First-principles data

Calculations on tetragonal In2Ni9La (P4/mbm) with r²SCAN yield a density of electronic states g(E) within roughly 0.4 eV on either side of the Fermi level of 0.926 states/eV per atom, a spin polarisation near the Fermi level of -45.86 % and a largest on-site spin moment of 0.508 μ_B.
Calculations on a Ge_C center in tetragonal Zr4CN3 (P4/mmm) (1/4 substitution) with GGA-PBEsol yield a density of electronic states g(E) within roughly 0.4 eV on either side of the Fermi level of 0.308 states/eV per atom.
With r²SCAN, we obtain for monoclinic Co10Fe3Mn (Pm) a density of electronic states g(E) within roughly 0.4 eV on either side of the Fermi level of 0.727 states/eV per atom, a spin polarisation near the Fermi level of -61.89 % and a largest on-site spin moment of 3.432 μ_B.
With GFN1-xTB (tight binding), we obtain for triclinic ordered Ge2.5Si2.5C (P1) a density of electronic states g(E) within roughly 0.4 eV on either side of the Fermi level of 0.164 states/eV per atom.